DFT results

Au₅As (#155)
functional: DFT-r2SCAN
remark: doubtful: it includes the strain energy of another functional's geometry
E_form: 0.14 eV/atom

zirconium oxide (#137), uniaxial strain ε = +1.6% along [100]
functional: DFT-PBEsol
c: 5.170 Å
ρ: 6.112 g cm⁻³
mean nearest-neighbour distance: 2.076 Å
smallest first-neighbour distance of zirconium: 2.068 Å
first-shell Zr bond distance (max.): 2.092 Å
⟨ε⊥⟩: -0.519 %
experimental value: unstrained ZrO2 (tetragonal, P42/nmc): a = 3.572, c = 5.192 Å (298 K, in oxidized Zr(Cr0.15Fe0.85)2 powder, XRD Rietveld), density 6.1 g/cm³ (theoretical density)

Ru₃Hf₂N₅ (#139)
functional: DFT-PBE
magnetic moment per atom: 0.18 μ_B/atom

Cr₂LiO₄ (#227), keeping the LiMo₂O₄ lattice
functional: DFT-PBEsol
remark: doubtful
DOS spin polarization near EF: 99.56 %

TaLaCa₂N₄ (#119), at p = 6 GPa
functional: WC
atomic volume: 13.6 Å³/atom

CsRbPb2F6 (P4/mmm)
functional: PET-MAD-S 1.6 (machine-learned potential)
lowest Γ-point phonon frequency excluding acoustic modes (imaginary reported as negative): -64.71 1/cm

CuAgZr₄ (#12), +2.25% strain along [010], no Poisson relaxation
functional: DFT-r2SCAN
mean nearest-neighbour distance: 2.934 Å
smallest first-neighbour distance of zirconium: 2.913 Å
first-shell Zr bond distance (max.): 3.641 Å

cubic perovskite MgAgF₃
functional: DFT-PBE
remark: doubtful
low-frequency dielectric constant: 25.5

GaBaNaF₆ (#149)
functional: PET-MAD-S 1.6 (machine-learned potential)
E_form: -3.42 eV/atom

Ru₃PrB₂ (#191), -1% (0001) biaxial strain
functional: DFT-PBEsol
lattice parameter a: 5.422 Å
c: 2.975 Å
ρ: 10.21 g cm⁻³
mean nearest-neighbour distance: 2.295 Å
smallest first-neighbour distance of ruthenium: 2.159 Å
first-shell Ru bond distance (max.): 2.159 Å
experimental value: unstrained Ru3PrB2 (hexagonal CeCo3B2 type, P6/mmm): a = 5.554 Å

AlIn₄P₅ (#160)
functional: DFT-PBEsol
directionally averaged hole effective mass (harmonic mean): 0.172 m_e

ScTaO4 (P-4m2)
functional: DFT-PBE
remark: doubtful
CBM effective mass: 0.69 m_e

ZnCdTe₂ (#115)
functional: GW (G0W0 from PBE)
calculated smallest direct gap: 1.659 eV

Au₃Zn₃Si₂ (#47), at p = 8 GPa
functional: DFT (LDA)
remark: doubtful: the k-mesh, or the interpolation on it, may be too coarse
DOS near EF (about ±0.2 eV): 0.328 states/eV per atom

1T-tin(IV) selenide (#164)
functional: DFT-HSE06
calculated bandgap: 0.98 eV
experimental value: band gap 0.97 eV (trigonal)

W₄S₇Te (#8), uniaxial strain ε = +1.6% along [100]
functional: HSE06@PBE
calculated bandgap: 1.31 eV

BaSn2PAs (P4mm), at 6 GPa
functional: DFT (LDA)
remark: doubtful
DOS near EF (about ±0.2 eV): 0.387 states/eV per atom

NaAu3S2 (C2/m)
functional: DFT-r2SCAN
smallest first-neighbour distance of sulfur: 2.311 Å
first-shell S bond distance (max.): 2.338 Å

Co4AgCu3 (I4/mmm), +1.6% uniaxial strain along [001]
functional: SevenNet-l3i5 (machine-learned potential)
atomic volume: 12.3 Å³/atom

Ge₂SSe₃ (#5), uniaxial strain ε = -0.8% along [001]
functional: PET-MAD-S 1.6 (machine-learned potential)
lowest Γ-point phonon frequency excluding acoustic modes (imaginary reported as negative): 60.50 1/cm

Zr₂SrBaO₆ (#38), input structure: Amm2 (No. 38)
functional: SevenNet-l3i5 (machine-learned potential)
atomic volume: 15.1 Å³/atom

CoNi5O6 (P-3m1), +2.4% biaxial strain in the (0001) plane, other dimensions held
functional: DFT-PBEsol
DOS near EF (about ±0.4 eV): 0.333 states/eV per atom
DOS spin polarization near EF: -59.36 %
maximum atom-resolved spin moment: 2.357 Bohr magnetons
strain-induced change in total energy: 12.85 meV atom⁻¹
average in-plane stress (tensile positive): 10.27 GPa

CrMo₃N₄ (#10), +2% (001) biaxial strain
functional: DFT-PBEsol
remark: doubtful
atomic volume: 9.6 Å³/atom

rubidium tetrachloroferrate(III) (#123)
functional: DFT-PBEsol
magnetic moment per atom: 0.00 μ_B/atom